{"formula": "clean (110)-oriented InP surface", "case": "C atom (in C2H6Al; bonded to 3 H and Al; C-Al 1.95 Å) of the adsorbed product of the step AlMe3 → AlMe2* + Me*, surface coverage 0.68 nm⁻²", "xc": "HSE06 ΔSCF on r2SCAN+rVV10 geometries", "remark": "not checked against measurements; the product may have lower forms", "ΔEB(C 1s) relative to gaseous Me3Al (reference C bound to 3 H and Al) [eV]": -1.21}
{"formula": "aminated monoclinic HfO2(001), with 3.8 bridging NH2 and 3.8 bridging OH per nm²", "case": "C atom (bonded to 3 H and N; one of 8 alike) of intact adsorbed Hf(NMe2)4, coverage 0.95 per nm²", "xc": "HSE06 ΔSCF on r2SCAN+rVV10 geometries", "remark": "not checked against measurements; the surface is metastable, as it has a lower form; at best metastable, as a reacted form is lower", "core-level C 1s binding-energy shift relative to C bonded to 3 H and N in gaseous Hf(NMe2)4, a mean over 8 such atoms [eV]": -1.46}
{"formula": "hydroxylated α-Al2O3(1-102), with 4.1 terminal OH and 4.1 bridging OH per nm²", "case": "C atom (bonded to 3 H and C) of intact adsorbed EtOH, coverage 0.82 per nm²", "xc": "PBEsol ΔSCF on r2SCAN+rVV10 geometries", "remark": "not checked against measurements", "core-level C 1s binding-energy shift relative to C bonded to 3 H and C in gaseous EtOH [eV]": -0.49}
{"formula": "bare AlN(10-10)", "case": "C atom (bonded to 3 H and C; one of 2 alike) of intact adsorbed iPrOH, coverage 1.08 per nm²", "xc": "HSE06 ΔSCF on r2SCAN+rVV10 geometries", "remark": "not checked against measurements; at best metastable, as a reacted form is lower", "carbon 1s binding-energy shift relative to gas-phase (CH3)2CHOH C bonded to 3 H and C, averaged over 2 such atoms [eV]": -0.06}
{"formula": "amorphous SiO2 with 4.1 OH per nm²", "case": "C atom (in C6H16N2Zr; bonded to 3 H and C; one of 2 alike) of the adsorbed product of the step O-H* + O-Zr(NEtMe)3* → (O)2Zr(NEtMe)2* + HNEtMe (earlier: Zr(NEtMe)4 binds at O-H and loses NEtMe as HNEtMe), coverage 0.69 per nm²", "xc": "r2SCAN ΔSCF on r2SCAN+rVV10 geometries", "remark": "not checked against measurements; one small patch, and a learned potential made the glass; the surface is metastable, as it has a lower form; the product may have lower forms", "ΔBE(C 1s) relative to the C bonded to 3 H and C in gaseous tetrakis(ethylmethylamino)zirconium [eV]": -0.05, "initial-state part of the C 1s shift (relative to C bonded to 3 H and C in gaseous Zr(NEtMe)4) [eV]": 0.48, "final-state (screening) part of the C 1s shift (relative to C bonded to 3 H and C in gaseous Zr(NEtMe)4) [eV]": -0.53}
{"formula": "clean (111) surface of copper", "case": "C atom (bonded to 2 H and 2 C) of intact adsorbed (3-dimethylaminopropyl)dimethylindium, surface coverage 1.14 nm⁻²", "xc": "PBEsol ΔSCF on r2SCAN+rVV10 geometries", "remark": "not checked against measurements; partly dissociated, with a bond stretched by over 18%; at best metastable, as a reacted form is lower", "core-level C 1s binding-energy shift (relative to C bonded to 2 H and 2 C in gaseous InMe2(dmp), after adding the adsorbate-free surface's work function) [eV]": -1.26}
{"formula": "clean (100)-oriented MgO surface", "case": "C atom (bonded to 3 H and C; one of 4 alike) of intact adsorbed SiH2(NEt2)2, surface coverage 0.57 nm⁻²", "xc": "PBEsol ΔSCF on r2SCAN+rVV10 geometries", "remark": "not checked against measurements", "carbon 1s binding-energy shift relative to gas-phase SiH2[N(C2H5)2]2 C bonded to 3 H and C [eV]": -0.73}
{"formula": "Cl/Si0.5Ge0.5(100)-(2×1) with two Cl per dimer, one on each atom", "case": "C atom (in C5H5; bonded to H and 2 C; one of 3 alike) of reacted MgCp2 (turned into C10H10ClMg (with Cl from the slab, on Cl and Si)), surface coverage 0.82 nm⁻²", "xc": "PBEsol ΔSCF on r2SCAN+rVV10 geometries", "remark": "not checked against measurements; one random arrangement of the alloy; other products may be lower; less sure, as electrons probably drifted into a level that the hole pulls down", "C 1s XPS chemical shift vs. C bonded to H, 2 C and Mg in gaseous Cp2Mg [eV]": -0.41}